Calculated properties

1. β-Si3N4(0001) surface terminated with 6.0 OH nm⁻² and 6.0 NH nm⁻², reaction N-H* + Hf(NMe2)4 → N-Hf(NMe2)3* + HNMe2 (Hf(NMe2)4 = tetrakis(dimethylamido)hafnium) at a full inhibitor layer of bis(dimethylamino)dimethylsilane (bound by SiMe2(NMe2)2 + H* → SiC4H12N* + C2H7N; 2.0 per nm²), less one molecule per cell,, 1.50 nm² periodic slab model: HSE06-D3(BJ)//r2SCAN+rVV10 (remark: not checked against measurements; other bonds change too; the slab has a lower form) reaction energy to the adsorbed products, relative to the separated reactants 0.08 eV, overall reaction energy, separated reactants to separated products -0.50 eV
2. *SiHOCH3 → *CH3O + *SiH on the Si-terminated (10-12) facet of NbSi2: r2SCAN+rVV10//rev-vdW-DF2 (remark: not checked against measurements; the surface itself rearranges) reaction energy at infinite separation of the adsorbed species -0.55 eV
3. CH2CH(ads) → C2H2(ads) + H(ads) on the Pt(111) surface: RPBE//rev-vdW-DF2 (remark: not checked against measurements) reaction energy at infinite separation of the adsorbed species 0.11 eV
4. H-terminated AlN(0001) apart from the reaction site, reaction NH2* + H* → NH* + H2(g) (elimination from an adsorbed fragment; the group's H leaves with the other site's H) at two neighbouring top atoms (Al-NH2 and Al-H), H on 3 of every 4 surface atoms, 1.00 nm² slab cell: rev-vdW-DF2//r2SCAN+rVV10 (remark: not checked against measurements; the surface rearranged as it relaxed) reaction energy including product desorption 0.82 eV, energy of reaction to the adsorbed products (desorption not included) 0.52 eV, desorption energy of the gas-phase product 0.30 eV
5. BPSG with an atomic ratio B:P:Si = 3:2:14 (modeled as Si28B6P4O75), reaction P-O + NH3 → P-NH2 + H-O of one molecule with one P-O bond, one representative site: d(P–O) = 1.58 Å, ∠P–O–B = 140°, attacked P neighbors 4 O, leaving O neighbors 1 B + 1 P: r2SCAN+rVV10 (remark: this method missed its lab check on reaction energies; the glass is a bond-switching model; other bonds change too) E(product) − E(empty glass) − E(free molecule) -0.17 eV
6. bare TiN(100), reaction Ru(dmbd)(CO)3 → Ru(dmbd)(CO)2* + CO* (Ru(dmbd)(CO)3 = tricarbonyl(2,3-dimethylbutadiene)ruthenium) at a full inhibitor layer of acetic acid (bound by AcOH → C2H3O2* + ½ H2; 5.6 per nm²), less one molecule per cell,, 1.78 nm² cell: rev-vdW-DF2//r2SCAN+rVV10 (remark: not checked against measurements; its electronic state is in doubt) reaction energy to the adsorbed products, relative to the separated reactants 0.29 eV
7. α-cristobalite SiO2(101) surface with 4.9 single silanol groups/nm², reaction O-SiH2(NHtBu)* + H → O-SiH(NHtBu)* + H2 (hydrogen abstraction by a radical; following O-H* + SiH2(NHtBu)2 → O-SiH2(NHtBu)* + tBuNH2; the grafted Si is bonded to one O of the surface), computational cell spanning 1.63 nm^2: r2SCAN+rVV10 (remark: not checked against measurements) overall reaction energy ΔE (isolated reactants → isolated products) -0.63 eV, energy of the adsorbed products relative to the separated reactants, prior to desorption -0.69 eV, E_des of the gas-phase product 0.06 eV
8. reaction Ti(CH3NCH2)(N(CH3)2)2(Cp)* → Ti(N(CH3)2)2(Cp)* + CH3NCH2* on Si-terminated C49-TiSi2(021) (axes a < c < b): optB88-vdW//rev-vdW-DF2 (remark: this method puts whole depositions too far uphill) reaction energy at infinite separation of the adsorbed species -0.74 eV
9. CH3C(C)C(C)CH2(ads) → CH3C(C)C(C)CH(ads) + H(ads) on the Ru(10-11) surface: r2SCAN+rVV10//rev-vdW-DF2 (remark: not checked against measurements) reaction energy at infinite separation of the adsorbed species -0.06 eV
10. Si(100)-(2×1), with one H on each dimer atom, etch step (*Si)2(*SiH)GeH + F2(g) → (*Si)(*SiH)GeHF + *SiF (F2 breaking the Ge-Si back bond; Ge in place of the reacting Si atom), 1.18 nm² cell: HSE06-D3(BJ)//r2SCAN+rVV10 (remark: not checked against measurements) reaction energy ΔEr from the isolated reactants to the product -5.83 eV
11. otherwise H-covered Si(110), reaction Ge2H6(g) → GeH3* + GeH3* (dissociative adsorption; GeH3 goes to the Si atom and GeH3 to the Ge atom) at two bonded surface atoms (bare Si and bare Ge), 1.25 nm² cell: HSE06-D3(BJ)//r2SCAN+rVV10 with a ωB97M-V cluster correction (remark: not checked against measurements; other bonds change too; the product isn't quite the equation's) overall reaction energy, from the separated reactants to the product -1.04 eV
12. a-Al2O3 with an OH site density of 7.2 sites/nm², reaction [C5H7O2]* + HfCl4 → Cl* + [C5H7O2]HfCl3* at a full inhibitor layer of acetylacetone (enol) (bound by Hacac + OH* → C5H7O2* + H2O; 3.6 per nm²), 1.11 nm² periodic slab model: ωB97M-V//r2SCAN+rVV10 (remark: not checked against measurements; a product has no bond to the surface, and might desorb; one patch of a glass that a learned potential made; the slab has a lower form) reaction energy to the adsorbed products, relative to the separated reactants -1.96 eV
13. *H2O + *Cl → *HCl + *OH over Mo/N-terminated β-phase Mo2N(001): r2SCAN+rVV10//rev-vdW-DF2 (remark: not checked against measurements) reaction energy at infinite separation of the adsorbed species 1.43 eV
14. GaN (10-10) surface, otherwise clean, reaction CH3* → CH2* + H* (decomposition of an adsorbed fragment; the group's H moves to a surface N atom that is three or more bonds from its site, and its C atom bonds to a surface Ga atom that is two bonds from its site) at two bonded surface atoms (Ga-CH3 and N-H), 1.32 nm² simulation cell: HSE06-D3(BJ)//r2SCAN+rVV10 (remark: not checked against measurements) reaction energy 0.17 eV
15. pristine Co(0001), reaction Hf(NMe2)4 → Hf(NMe2)3* + NMe2* (Hf(NMe2)4 = tetrakis(dimethylamido)hafnium) at a full inhibitor layer of 3-hexyne (bound by hexyne → C6H9* + ½ H2; 3.4 per nm²), less one molecule per cell,, 1.47 nm² periodic slab model: r2SCAN+rVV10 (remark: not checked against measurements) reaction energy to the adsorbed products, relative to the separated reactants 0.50 eV
16. splitting of chemisorbed SiBr2Cl into adsorbed SiBr2 and a chlorine adatom on Si-terminated MoSi2(112) with the tetragonal structure: rev-vdW-DF2 (remark: not checked against measurements) reaction energy at infinite separation of the adsorbed species -0.38 eV
17. reaction TiCp2* → Ti(Cp)* + (Cp)* on Al-terminated Al3Ti(110): rev-vdW-DF2 (remark: this method puts whole depositions too far uphill; a bond is so stretched that an adsorbate may be little more than its pieces) reaction energy at infinite separation of the adsorbed species -0.44 eV
18. amorphous phase of HfO2, reaction Hf-O + HCl → Hf-Cl + H-O of one molecule with one Hf-O bond, single reaction site chosen for low ETS and low E_product, 1.92 Å bond, first shell of attacked Hf: 7 O, of leaving O: 2 Hf, θ(Hf–O–Hf) = 113°: PBE0-D3(BJ) on r2SCAN+rVV10 geometries (remark: the same calculation in r2SCAN+rVV10 missed its lab check on reaction energies; a learned potential made the glass; other bonds change too; the search is unsure in glasses with a metal; the molecule falls apart with no barrier; the attacked bond doesn't fully break) E(product) − E(empty glass) − E(free molecule) -0.74 eV
19. reaction Ti(Cp)* → Ti(cyclo[CCHCHCHCH])* + H* on Al-terminated γ-TiAl(110): optB88-vdW//rev-vdW-DF2 (remark: this method puts whole depositions too far uphill) reaction energy at infinite separation of the adsorbed species 0.29 eV
20. BH2F(ads) → BH2(ads) + F(ads) on the Mo(321) surface: optB88-vdW//rev-vdW-DF2 (remark: not checked against measurements) reaction energy at infinite separation of the adsorbed species -1.21 eV
21. the reaction SiClF2* → SiClF* + F* on Si-terminated IrSi(011) (axes b < a < c): r2SCAN+rVV10//rev-vdW-DF2 (remark: not checked against measurements) reaction energy at infinite separation of the adsorbed species -0.47 eV
22. reaction Ru(Me-amd)2* → Ru(CH3NC(CH3)NCH2)(Me-amd)* + H* on Al-terminated RuAl(100), Me-amd: N,N'-dimethylacetamidinate: optB88-vdW//rev-vdW-DF2 (remark: this method puts whole depositions too far uphill) reaction energy at infinite separation of the adsorbed species -0.17 eV
23. the reaction cyclo[CH(CH2CH3)CH2CH2CH2CH2]* → cyclo[C(CH2CH3)CH2CH2CH2CH2]* + H* on Ni(111): optB88-vdW//rev-vdW-DF2 (remark: not checked against measurements) reaction energy at infinite separation of the adsorbed species 0.55 eV
24. NO_ads → N_ads + O_ads on NiAl(110), Al/Ni-terminated: RPBE//rev-vdW-DF2 (remark: not checked against measurements) reaction energy at infinite separation of the adsorbed species -2.45 eV
25. hydrogen-terminated 4H-SiC(0001) surface with one H bonded to each topmost Si, reaction Si-H* + aniline → Si-NHPh* + H2, 0.98 nm² periodic slab model: r2SCAN+rVV10 (remark: not checked against measurements; on the hexagonally stacked one of this polytype's two terraces) reaction energy to the adsorbed products, relative to the separated reactants -0.33 eV, overall reaction energy, separated reactants to separated products -0.29 eV, E_des of the gaseous product 0.05 eV
26. the reaction Ni(acac)* + H* → Ni* + Hacac* on Si-terminated NiSi2(111), Hacac: acetylacetone (enol), acac: acetylacetonate: r2SCAN+rVV10//rev-vdW-DF2 (remark: this method puts whole depositions too far uphill) reaction energy at infinite separation of the adsorbed species 0.45 eV
27. CH3C(CH2)NC(CH3)NCCH3* -> CH3CNC(CH3)NC(CH2)CH2* + H* on δ-Ni2Si(100) with Ni termination, in the b < a < c setting: RPBE//rev-vdW-DF2 (remark: not checked against measurements) reaction energy at infinite separation of the adsorbed species 0.45 eV
28. the reaction cyclo[CH2CH2CH2CH2CH2CH2CH2CH]* → cyclo[CH2CH2CH2CH2CH2CH2CHCH]* + H* on Ir(211): rev-vdW-DF2 (remark: not checked against measurements) reaction energy at infinite separation of the adsorbed species -0.87 eV
29. CH2CN(ads) → CHCN(ads) + H(ads) on the W(110) surface: rev-vdW-DF2 (remark: not checked against measurements) reaction energy at infinite separation of the adsorbed species -0.27 eV
30. the reaction CHCHCH* → CHCHC* + H* on Si-terminated tetragonal WSi2(112): RPBE//rev-vdW-DF2 (remark: not checked against measurements) reaction energy at infinite separation of the adsorbed species -0.52 eV
31. elementary step CHCC* → CH* + C2* on CoSi2(110) with mixed Co/Si termination: optB88-vdW//rev-vdW-DF2 (remark: not checked against measurements) reaction energy at infinite separation of the adsorbed species 0.46 eV
32. hydroxylated monoclinic ZrO2(-111) facet bearing 4.5 bridging OH groups per square nanometer, reaction [C4H9S]* + HfCl4 → Cl* + [C4H9S]HfCl3 at a full inhibitor layer of butanethiol (bound by BuSH + OH* → C4H9S* + H2O; 3.0 per nm²), less one molecule per cell,, 1.33 nm² periodic slab model: rev-vdW-DF2//r2SCAN+rVV10 (remark: not checked against measurements) overall reaction energy, separated reactants to separated products 0.54 eV